DFT results

Within DD-RSH-CAM, a substitutional silver impurity at the copper site in CuAsO4 (No. 82) (site fraction 1/4) is found to have a calculated gap between filled and empty levels of 3.564 eV.
A substitutional yttrium impurity at the cadmium site in chalcopyrite CdSiAs2 (No. 122) (site fraction 1/8) was studied in r²SCANh, where its calculated gap between filled and empty levels equals 0.000 eV.
Fe substituting for Hf in 1T-HfS2 (P-3m1) (1 in 9) was studied in HSE06 hybrid DFT, where its calculated gap between filled and empty levels equals 0.452 eV, its net spin moment of the cell equals 2 μB and its largest spin moment on one atom equals 2.811 μB.
Within DD-RSH-CAM, a substitutional gold impurity at the tungsten site in 2H-WTe2 (site fraction 1/8) is found to have a calculated gap between filled and empty levels of 0.000 eV.
Within HSE06 hybrid DFT, a neutral indium interstitial in ordered In0.625Ga0.375As0.625Sb0.375 (No. 8) (simulation box of 48 atoms) is found to have a calculated gap between filled and empty levels of 0.000 eV.
Within r²SCAN+D3(BJ), a neutral aluminum-site vacancy (site 5 of 6) in Al6GaN3P4 (No. 160) (simulation box of 42 atoms) is found to have a calculated gap between filled and empty levels of 0.000 eV.
Zn substituting for Ga in Sc2GaAlN4 (Pm) (1 in 4) was studied in DD-RSH-CAM, where its calculated gap between filled and empty levels equals 2.295 eV, its net spin moment of the cell equals 1 μB and its largest spin moment on one atom equals 0.625 μB.
Within HSE06 hybrid DFT, a substitutional tin impurity at the phosphorus site in potassium zinc phosphide (KZnP) (No. 194) (site fraction 1/8) is found to have a calculated gap between filled and empty levels of 0.000 eV.